Y3ScSi2 (Immm) was studied in r2SCAN, where its volume magnetization μ0M equals 0.12 T and its spin polarisation P(EF) equals 37 %.

Pr2W2O9 (P21/c) was studied in r2SCAN, where its 5d orbital population per Pr atom (occupied states) equals 1.1, its centre of gravity of the occupied Pr 5d states with respect to the top of the valence band equals -2.89 eV, its 5d orbital population per W atom (occupied states) equals 3.0, its centre of gravity of the occupied W 5d states with respect to the top of the valence band equals -4.16 eV, its 2p orbital population per O atom (occupied states) equals 4.8 and its centre of gravity of the occupied O 2p states with respect to the top of the valence band equals -2.25 eV.

Within r2SCAN, Mg6Pt2Ga (Immm) is found to have a CIE L* of 90, a CIE 1976 a* coordinate of -1, a color parameter b* of 5 and a CIE 1976 a,b chroma of 5.

BaNiZn3 (Cmcm) was studied in r2SCAN, where its imaginary part of the interband dielectric function at 0.5 eV equals 70, its imaginary part of the interband dielectric function at 0.75 eV equals 47, its imaginary part of the interband dielectric function at 1 eV equals 37, its imaginary part of the interband dielectric function at 1.25 eV equals 32, its imaginary part of the interband dielectric function at 1.5 eV equals 25 and its imaginary part of the interband dielectric function at 2 eV equals 17.